Simulation summary

a MnNi5(100) slab (Cmmm) (5.2 Å thick film) was studied in vdW-DF-cx (remark: doubtful: it includes the strain energy of another functional's geometry), where its surface energy equals 3.02 J/m2.
Within SevenNet-l3i5 (machine-learned potential), a Zr2O(11-20) slab (P-3m1) (6.5 Å thick film) is found to have a surface energy of 0.86 J/m2.